Computed values

r2SCAN gives the (1 0 0) face of monoclinic TlIn3S5 (C2/m, no. 12) (outermost layer TlS, subsurface In) a calculated gap at face of 1.85 eV. r2SCAN gives the (1 2 0) face of orthorhombic AgTeO2(NO3) (Pbcn, no. 60) (outermost layer a half layer of Ag2O4, subsurface O, O, Te, O, N, N, O, Te, O, O, Ag2O4 and O) a calculated gap at face of 2.32 eV. r2SCAN+rVV10 predicts that the (010) surface of montroydite (HgO) (Pnma) (ending in HgO over HgO) has a calculated gap at face of 1.50 eV. r2SCAN gives the (1 0 1) face of monoclinic CaAl2O4 (monocalcium aluminate) (P2_1/m, no. 11) (outermost layer AlO, subsurface AlO3) a calculated gap at face of 4.89 eV. r2SCAN+rVV10 gives the (0 1 0) face of orthorhombic C6H2Cl4InN2S4 (Cmcm, no. 63) (outermost layer 2 N, subsurface 4 S and 2 Cl) a calculated gap at face of 0.50 eV. r2SCAN+U predicts that the (0 1 0) face of orthorhombic NbMoO4 (Cmmm, no. 65) (outermost layer O, subsurface NbMoO2) has a calculated gap at face of 0.84 eV. r2SCAN gives the (0 0 1) face of tetragonal Cu2FeSnSe4 (CFTSe) (I-42m, no. 121) (outermost layer a half layer of Cu, subsurface 2 Se) a calculated gap at face of 0.31 eV. r2SCAN gives the (1 0 0) face of orthorhombic CaSi2B2O8 (Pnma, no. 62) (outermost layer O, subsurface 2 B, 2 O and 2 O) a calculated gap at face of 6.08 eV.